Computed values

* HfLu$_3$CaN$_5$ [Cm, #8]: r2SCAN computed E$_g$^dir 1.14 eV
* MnNH$_3$S [P2$_1$/m, #11]: r2SCAN formation energy from the elements -0.6 eV atom⁻¹
* Ba4XeF14 [I4/m]: HSE06 mean atomic volume 16 A^3/atom
* ScAcO$_3$ [Pnma, #62], without spin polarization: r²SCAN+U computed E$_{gap}$ 4.6 eV
* LiLa4CoO8 [C2/m]: HSE06 formation energy from the elements -3.0 eV atom⁻¹
* AlLa$_2$Si$_2$ [Cmcm, #63]: r2SCAN computed E$_{gap}$ 0.0 eV
* Cr$_2$PdLi$_2$O$_8$ [P$\bar{1}$, #2]: r2SCAN magnetic moment 0.0 Bohr magnetons per atom
* AgTaS2 [P63/mmc]: HSE06 formation energy from the elements -0.8 eV atom⁻¹
* chalcopyrite-type LiPN$_2$: r2SCAN shear modulus G 107 GPa, elastic modulus (E) 258 GPa
* Os$_2$La$_3$N$_6$ [I4/mmm, #139]: r2SCAN ρ$_{calc}$ 9.53 g/cm³, E$_{coh}$ 6.05 eV atom⁻¹, D(E$_F$) 0.30 per eV per atom
* VMnNaO$_4$ [C2/c, #15]: r²SCAN+U largest atomic magnetic moment 4.03 μ_B, net magnetization 0.00 T, energy gain of the FM state over the most stable alternative spin configuration -1.5 meV per magnetic atom
* Hg$_2$Cs$_2$O$_3$ [Imm2, #44]: r2SCAN magnetic moment 0.0 Bohr magnetons per atom
* LaGeBr [P$\bar{3}$m1, #164]: vdW-DF-cx formation energy from the elements -1.3 eV atom⁻¹
* V$_3$Fe$_5$O$_{12}$ [C2, #5], element: V: PBEsol+U+V (U and V by linear response) largest atomic magnetic moment from PBEsol+U+V 3.83 μ_B
* TlMgVO4 [R3]: r2SCAN formation energy from the elements -2.4 eV atom⁻¹
* PtCuO$_2$ [I4$_1$22, #98]: r2SCAN largest atomic magnetic moment 0.59 μ_B, net magnetization 0.00 T, energy gain of the FM state over the most stable alternative spin configuration -21 meV per magnetic atom
* Cu$_2$La$_2$Br [R$\bar{3}$m, #166]: PBE formation energy from the elements -0.7 eV atom⁻¹
* (C$_2$H$_{10}$N$_2$)(Br$_2$)Br$_2$ [C2/c, #15]: r²SCAN+rVV10 mean atomic volume 13 A^3/atom
* AsTeS [Pba2]: r²SCAN+D4 magnetic moment 0.0 Bohr magnetons per atom
* thallium gallium sulfide [I$\bar{4}$m2, #119]: HSEsol magnetic moment 0.0 Bohr magnetons per atom
* VMnCs$_2$Br$_6$ [Fm$\bar{3}$m, #225]: PBE ρ$_{calc}$ 4.50 g/cm³, energy above the convex hull of competing phases 84 meV per atom, E$_{coh}$ 3.09 eV atom⁻¹
* AgLuCaTe$_3$ [R3m, #160]: r2SCAN r2SCAN electronic dielectric constant 7.53
* YbLiAs [P$\bar{6}$2m, #189], without spin polarization: r2SCAN K$_0$ 52 GPa
* BaAgTeF [P4/nmm, #129]: r2SCAN ρ$_{calc}$ 6.48 g/cm³, energy above the convex hull of competing phases -46 meV per atom, E$_{coh}$ 4.21 eV atom⁻¹
* NaLiV2O4 [Cm]: r²SCAN+U magnetic moment 0.0 Bohr magnetons per atom
* P$_3$F$_7$O$_2$ [P1, #1]: r²SCAN+D4 formation energy from the elements -2.4 eV atom⁻¹
* Al$_2$NaF$_7$ [Imma, #74]: r2SCAN computed E$_{gap}$ 7.8 eV
* Si2O3(SO4) [P41212]: r2SCAN r2SCAN electronic dielectric constant 2.12
* Fe2Ni5Si [P4/mmm]: r2SCAN formation energy from the elements -0.2 eV atom⁻¹
* Co$_3$La [R$\bar{3}$m, #166]: r2SCAN magnetic moment 0.0 Bohr magnetons per atom
* RuSrO$_4$ [Cmc2$_1$, #36]: r2SCAN magnetic moment 0.0 Bohr magnetons per atom
* CoLa$_2$ [P$\bar{3}$m1, #164], double counting: fixed, kelvin: 600: PBEsol+DMFT at 600 K with a fixed double counting, paramagnetic band gap of the paramagnetic state from DMFT 0.0 eV, DMFT quasiparticle mass enhancement m*/m$_b$ 1.3, Sommerfeld coefficient γ per formula unit from DMFT 18.5 mJ/(mol K²), maximum single-axis long-lived local moment of the paramagnetic phase from DMFT 0.4 μ_B, largest DMFT instantaneous on-site magnetic moment (z component) 1.52 μ_B